diffusion of the pair of substitutional Ag and a vacancy on Al sites along the Σ5 (310)[001] symmetric tilt grain boundary in CsCl-type IrAl / DFT-r2SCAN (remark: not checked against measurements) / segregation energy from the same defect in bulk IrAl (negative if bound): -0.48 eV